crystal  system  theory  remark  E_f + E_m (lowest formation energy, long-range migration barrier), q = +1 [eV]
H_i in a melt-quenched a-InGaZnO₄ model, dT/dt = -270 K/ps during the quench  Δμ = 0 relative to ½H₂, E_F = CBM, sample 1 with 168 atoms  DFT-r2SCAN  a learned potential made the glass; the activation energy is too high, to judge by measurements  0.27